DFT results

When Ni3Ag2Cu2 (space group C2/m) is calculated with HSE06 (remark: doubtful: it relaxed to a cell whose proportions differ from the given one's by over 8%), the enthalpy of formation is 0.07 eV per atom. We ran r²SCAN on PbCd3SeTe3 (space group Pmm2) and found that its enthalpy of formation is -0.51 eV per atom.